Computed values

Be12Nb (I4/mmm, #139), neutral Be on the Nb site, cell size N_atoms = 52 / HSE06 hybrid DFT / density of states within about 0.4 eV of the Fermi level 0.141 states/eV per atom
Au4GeBi2 (P21/m, #11), (0 1 0) surface, slab thickness = 9.2 Å / HSE06 hybrid DFT / density of states within about 0.2 eV of the Fermi level 0.311 states/eV per atom
Mn2FeGa (Fm-3m), neutral Ga vacancy, 32-atom cell, from the pure elements / optB86b-vdW (remark: doubtful: it includes the strain energy of another functional's geometry) / defect formation energy 2.4 eV
YRu4As12 (Im-3, #204) / r2SCAN meta-GGA / energy of formation -0.5 eV per atom
Zr3O (R-3c), Se substituting for O, 1 in 8 / r2SCAN meta-GGA / density of states within about 0.4 eV of the Fermi level 0.586 states/eV per atom
MnSb4Se7 (C2/m, #12), neutral Cu interstitial, cell size N_atoms = 36 / r2SCAN meta-GGA (remark: not the ground state; doubtful: the moment doesn't fit the electron count, so bands are partly filled on this k-mesh) / computed widest gap near the Fermi level 0.401 eV / computed gap between filled and empty levels 0.000 eV
K2LaO6At (Fm-3m, #225) / DFT (PBEsol) / energy of formation -1.7 eV per atom
NaAu3TiTe4 (P-43m, #215), neutral Na on the Au site, cell size N_atoms = 36 / r2SCAN meta-GGA / mean outward shift of the defect site's first shell of neighbours 0.182 Å / largest shift of a host atom 0.271 Å
SrCaZnN2 (I4mm) / r2SCAN meta-GGA / volume 18 Å³ per atom
Sc5SiTe4 (I4/m, #87), Ge-for-Si substitution, 1/4 substitution / DFT (PBEsol) / density of states within about 0.4 eV of the Fermi level 0.552 states/eV per atom
SrZnSbF (P4/nmm, #129), neutral Zn self-interstitial, cell size N_atoms = 32 / HSE06 hybrid DFT (remark: doubtful) / net spin moment of the cell 0.000 μB
Co2Ru4Ge2Si (Amm2) / r2SCAN meta-GGA / mean distance from Co to its 12 nearest neighbours 2.691 Å
Ge3Si3N8 (P-6, #174), Hf-for-Ge substitution, 1/6 substitution / r2SCAN meta-GGA / lattice constant a 7.908 Å / lattice constant c 3.023 Å / mean distance from the doped site to its 4 nearest neighbours 1.990 Å / change in volume per atom 2.892 %
Al2Si2O7 (C2/m), (010) surface, 12.2 Å film / HSE06 hybrid DFT / mean distance to the nearest neighbour 1.662 Å / distance between the film's outermost nuclei 10.86 Å / shortest distance between two atoms 1.599 Å
BaAg2Ge2, (100) thin film, ~9 Å thick, outermost Ag replaced by Cd / DFT (PBEsol) / work function 3.6 eV
CaMnF5 (C2/c, #15) / HSE06 hybrid DFT (remark: not the ground state) / computed gap between filled and empty levels 3.013 eV / largest spin moment on one atom 3.760 μB
Na4InBr5 (I4/m, #87), (1 0 0) surface, slab thickness = 14.4 Å / sX-LDA / ionization potential 4.7 eV
Hf3Ti2N5 (I4/mmm, #139), Ta-for-Hf substitution (site 2 of 2), 1/15 substitution / r2SCAN meta-GGA / density of states within about 0.4 eV of the Fermi level 0.383 states/eV per atom
TaNi9Zn2 (P4/mmm), In substituting for Zn, 1 in 8 / DFT (PBEsol) / density of states within about 0.4 eV of the Fermi level 0.966 states/eV per atom / spin polarisation near the Fermi level -26.24 % / net spin moment of the cell 6.61 μB / largest spin moment on one atom 0.409 μB
BaLaCuS3 (Cmcm, #63) / DFT (PBEsol) / mean electron mass 0.70 electron masses
Sr2Ni3Pd3Sn (P1) / DFT (PBEsol) / longitudinal speed of sound in a polycrystal 4.157 km/s / transverse speed of sound in a polycrystal 1.971 km/s / elastic Debye temperature 251.9 K
Y2PtSi (Amm2, #38), (0 1 0) surface, slab thickness = 4.0 Å / DFT (PBEsol) / ionization potential 2.3 eV
TlAsS2 (P-1, #2), freestanding sheet, 2 layers thick / SG4 / ionization potential 4.7 eV
HfZn3Ga3 (R-3m, #166), Pb-for-Ga substitution, 1/12 substitution / vdW-DF3-opt2 (remark: doubtful: it includes the strain energy of another functional's geometry) / substitution energy 1.0 eV